Crystal & Symmetry & Case & Theory & 633 nm reflectivity contrast between light polarizations [points] & Mean absorption cross section per unit volume of a small sphere in water at wavelengths from 400 to 700 nm [μm² per μm³] & Mean absorption cross section per unit volume of a small sphere in water at wavelengths from 700 to 1350 nm [μm² per μm³] & avg. imaginary dielectric constant from band-to-band transitions (800–2500 nm) \\
\hline
tetragonal Ti$_{2}$Sr$_{2}$O$_{5}$ & P4$_{2}$/mmc & wavelength: 633, thickness: 10 & r²SCAN & 5 & 3.7 & 27.2 & 0.7 \\